Calculated properties

| compound | symmetry | theory | L* value | redness (a*) | CIELAB b* | CIELAB chroma C* |
|---|---|---|---|---|---|---|
| CaY2ScSe4 | P2/m | DFT-r2SCAN | 59 | 33 | 47 | 58 |
| Ni3Ti-type HfPt3 | - | DFT-r2SCAN | 78 | 2 | 0.00 | 2 |